Formula	Space group	Case	Theory	Remark	Result
C solute at the (11-22)[1-100] symmetrical tilt grain boundary in hcp Ru	-	one segregated atom for every 0.95 nm² of boundary	r²SCAN	only its sign was checked against measurements; the host has moments that may be an artifact	solute-induced change in the work of separation per solute atom in the Rice-Wang model, lowest-energy site on either fracture surface (negative = embrittling) -0.90 eV; work of separation with solute minus that without, per area (solute at the most stable site of either fracture surface) -0.15 J/m²
gas-phase dissociative ionization e⁻ + Rh(MeCp)2 → Rh(MeCp)⁺ + MeCp + 2 e⁻	-	-	B2GP-PLYP-D3(BJ)//ωB97X-D3(BJ)	not checked against measurements	thermodynamic threshold energy at 0 K 10.37 eV
LaF<sub>3</sub> surface with (0001) orientation	-	reaction La(DME)* + 3 F* → La vacancy + LaF3(DME)(g) (DME = 1,2-dimethoxyethane) at a top La atom (originally bonded to 9 F), in-plane supercell area: 1.33 nm2	r²SCAN+rVV10	not checked against measurements	desorption energy (E<sub>des</sub>) of the etch product 6.02 eV
hydrolytic Si–N scission by liquid H2O in a Si(NH<sub>2</sub>)<sub>3</sub>-NHSiH<sub>3</sub> cluster representing silicon nitride	-	3 additional explicit water molecules, pure water, associative mechanism	PBE0-D3(BJ)/SMD//B3LYP-D4	this method missed its lab check	Gibbs free energy of the reactant complex relative to the separated reactants at 25 °C 4.3 kJ mol⁻¹; ΔG of TS1 for Si-O bond formation at 25 °C with respect to the separate reactants 71.1 kJ mol⁻¹; Gibbs free energy of the first intermediate (adduct) relative to the separated reactants at 25 °C -9.2 kJ mol⁻¹; relative free energy of the second transition structure (H transfer) at 25 °C, with the sum of the isolated reactants set to zero 29.0 kJ mol⁻¹; second-intermediate free energy referenced to the free reactants (adduct, 25 °C) 24.8 kJ mol⁻¹; free energy of adduct intermediate IM3 with respect to the isolated reactants at 25 °C 10.1 kJ mol⁻¹
the reaction CH3NCH2* → CH3NCH* + H* on Si-terminated Mo3Si(110)	-	-	RPBE//rev-vdW-DF2	not checked against measurements	reaction energy at infinite separation of the adsorbed species 0.46 eV
isolated H<sub>2</sub>O molecule on a freestanding monolayer of hexagonal BN with a four-atom nanopore (one nitrogen atom and its three neighbors missing) whose 6 rim atoms are replaced by oxygen	-	-	HSE06-D3(BJ) on r²SCAN+rVV10 geometries	r2SCAN+rVV10 missed its lab check on the few such cases measured; partly strain, at r2SCAN+rVV10's lattice constant	energy at the translocation transition state relative to the isolated gas species and membrane 0.48 eV; activation energy for permeation from the physisorbed state 0.85 eV
gaseous Sn(OH)2⁻	-	doublet, anion of: dihydroxotin	ωB97X-D3(BJ)	-	stockholder (Hirshfeld) charge on Sn -0.21 e; partial charge per OH ligand by Hirshfeld partitioning -0.39 e; Hirshfeld N<sub>α</sub> − N<sub>β</sub> for the Sn atom 0.90; spin population of each hydroxido ligand (Hirshfeld) 0.05
SiOCH model surface of methylated a-SiO<sub>2</sub> (2.8 Si-CH<sub>3</sub>/nm², 1.4 OH/nm²)	-	inhibitor layer of 1,2,4-triazole (bound by triazole + OH* → C2H2N3* + H2O), 1.45 nm² periodic slab model	rev-vdW-DF2//r²SCAN+rVV10	r2SCAN+rVV10 missed its lab check on layers' densities and losses; another form might fill its gaps; one patch of a glass that a learned potential made; the slab may have a lower form; this layer may not form	ΔE<sub>rxn</sub> per added molecule, 0 → 0.7 nm⁻² 0.34 eV; ΔE<sub>rxn</sub> per added molecule, 0.7 → 1.4 nm⁻² 1.57 eV
O vacancy in the near-interface region of SiO<sub>2</sub> on strained Si<sub>0.75</sub>Ge<sub>0.25</sub>(001) (matched to Si)	-	0.1 Å into the amorphous SiO2 from interface 1, total charge 0, reaction: Si-Si + H2 → Si-H + H-Si	r²SCAN+rVV10	one path at one site in one model; not checked against measurements	activation barrier in the forward direction 2.17 eV; barrier height for the reverse reaction 2.67 eV; reaction energy ΔE<sub>r</sub> (E<sub>FS</sub> − E<sub>IS</sub>) -0.49 eV
a free-standing (-101) film of 16 cation layers cut from monoclinic (P21/c) Hf0.5Zr0.5O2	-	Hf and Zr in alternate planes, bare	one-shot HSE06 on r²SCAN+rVV10 orbitals and geometries	not checked against measurements; the k-mesh can miss a band edge	electron affinity (EA) based on the bulk conduction band edge, averaged over the top and bottom surfaces 2.17 eV
diamond cubic elemental silicon	#227	Fe on a lattice site (Fe<sub>Si</sub>), energetically preferred configuration in each charge state	HSE06	the spin is unsure	Fermi level above E<sub>V</sub> at which the stable charge state changes between +1 and 0, for a hydrostatic volume change of -1.5% 0.107 eV; Fermi level above E<sub>V</sub> at which the stable charge state changes between +1 and 0, for a hydrostatic volume change of +1.5% 0.100 eV; charge transition level ε(+1/0) relative to the VBM at -2% biaxial strain in the (001) plane, most favorable defect orientation 0.126 eV; (+1/0) charge transition level above the VBM at -1% strain under uniaxial stress along [110], most favorable defect orientation 0.005 eV; (+1/0) charge transition level above the VBM at +1% strain under uniaxial stress along [110], most favorable defect orientation 0.093 eV
one Kr atom on free-standing monolayer h-BN with a ten-atom hole (two fused rings) whose 8 rim atoms each carry one H	-	the relaxed defect's two sides differ, and one is called the upper, in its physisorption well on the upper side	HSE06-D3(BJ) on r²SCAN+rVV10 geometries	-	calculated Γ-point energy gap E<sub>g</sub> in a supercell with 94 sheet atoms 5.63 eV
gaseous GeCl2(thf)⁻	-	doublet, in loosely held pieces, anion of: dichloro(tetrahydrofuran)germanium	ωB97X-D3(BJ)	-	stockholder (Hirshfeld) charge on Ge -0.14 e; Hirshfeld atomic charge of each Cl -0.35 e; Hirshfeld N<sub>α</sub> − N<sub>β</sub> for the Ge atom 0.80; Hirshfeld atomic spin population of each Cl 0.07
Gd-doped wurtzite AlN with Gd on 33.3% of cation sites	-	(0001) monodomain film, in-plane biaxial strain 0%, a single quasi-random Al<sub>32</sub>Gd<sub>16</sub>N<sub>48</sub> configuration	r²SCAN+rVV10	-	clamped-ion piezoelectric stress constant e33 -0.60 C m⁻²; internal-strain term of e33 2.41 C m⁻²; elastic constant C33 without internal-strain relaxation 357 GPa
heavily doped Ge (Fd-3m) with In substituting for 1.85% of the host atoms (8.1×10²⁰ cm⁻³)	-	periodic charge-neutral doping, pristine r2SCAN lattice constants, SOC not included, using the L-valley conduction band edge	r²SCAN	not checked against measurements	VBM shift upon doping, with host-core alignment 0.174 eV; VBM spectral weight 89 %; In contribution to the valence band maximum 5.4 %; E<sub>C</sub>(doped) − E<sub>C</sub>(undoped) with the host cores aligned 0.070 eV; Bloch spectral weight of the CB edge 96 %; In character of the CBM 0.9 %
polar orthorhombic (Pca21) HfO<sub>2</sub> with Al on 12.5% of the cation sites and F on 6.25% of the anion sites	-	cell and ions relaxed to zero stress, single Hf<sub>28</sub>Al<sub>4</sub>O<sub>60</sub>F<sub>4</sub> SQS cell	LDA	not checked against measurements; a more distorted form of the stress-free polar phase is lower	lattice parameter a 5.186 angstrom; unit-cell edge b 4.930 angstrom; c 4.988 angstrom